Calculated properties

Task: estimate the r²SCAN+SOC result for Sb2PS2 in C2/m.
Answer: m_h* (harmonic average over directions) 0.427 mₑ

Task: estimate the r2SCAN result for ordered NaLaSe0.5S1.5 in Cm.
Answer: m_h* (harmonic average over directions) 1.164 mₑ, highest Γ-point phonon frequency of the simulation cell 247.1 1/cm and mixing energy relative to NaLaSe2 and NaLaS2 in the R-3m structure 3.277 meV/atom

Task: estimate the GLLB-SC result for ordered TiPtGe0.5Si0.5 in R3m.
Answer: m_h* (harmonic average over directions) 0.671 mₑ

Q: What does r2SCAN give for Cs2Rb2BeP2 in R-3m?
A: The m_h* (harmonic average over directions) is 1.543 mₑ.